Computed values

* Ti(OiPr)4 adsorbed on fluorinated monoclinic ZrO2(-111), with 18.0 F per nm², coverage 0.56 × 10¹⁴ cm⁻², molecular state: r²SCAN+rVV10 (remark: the surface is metastable, as it has a lower form; a bond of the surface opens) shortest bond length between an O atom of the adsorbate and an Zr atom of the surface 2.12 Å, shortest bond length between an Ti atom of the adsorbate and an F atom of the surface 2.05 Å, largest Ti-O bond length change upon adsorption 0.215 Å, largest C-O bond length change upon adsorption 0.055 Å, maximum adsorption-induced C–C bond length change -0.012 Å